Calculations on Ge3La2Rh4Y (P-4m2, #115) with r2SCAN meta-GGA yield a cell volume per atom of 19.8 Å³ per atom.
Calculations on CuP2Rb5 (R-3m, #166) with r²SCAN+rVV10 yield a cell volume per atom of 31.8 Å³ per atom.
With r2SCAN meta-GGA, we obtain for Ca2Ga3Pd2 (C2/m, #12) a cell volume per atom of 20.0 Å³ per atom.
Calculations on K2CaSnTe4 (I-42m) with r²SCAN+rVV10 yield a cell volume per atom of 35.1 Å³ per atom.